{"compound": "Ca2PtRhSi2", "space_group": "P21/m", "method": "DFT-r2SCAN", "average bond length from Pt to its 12 closest atoms [Å]": 2.833}
{"compound": "Fe3CoPtNi5", "space_group": "Pm", "method": "DFT-PBEsol", "average bond length from Pt to its 12 closest atoms [Å]": 2.559, "average bond length from Co to its 12 closest atoms [Å]": 2.505}
{"compound": "PdFe4Pt2", "space_group": "Cm", "method": "DFT-PBEsol", "average bond length from Pt to its 12 closest atoms [Å]": 2.657, "average bond length from Fe to its 12 closest atoms [Å]": 2.638}
{"compound": "Fe3PdPt3Ni2", "space_group": "Cm", "method": "DFT-r2SCAN", "average bond length from Pt to its 12 closest atoms [Å]": 2.674, "average bond length from Pd to its 12 closest atoms [Å]": 2.658}